Computed values

## VTcSe4 (space group Cm)
r²SCAN+rVV10 results
heat of formation: -0.67 eV atom⁻¹

## Sc4Rh2AgIn (space group R-3m)
r2SCAN results
G: 31.3 GPa
Young's modulus of elasticity: 85.9 GPa
Poisson coefficient: 0.37
calculated density: 6.74 g/cc
hydrostatic bulk modulus: 112 GPa
universal anisotropy index A^U: 0.20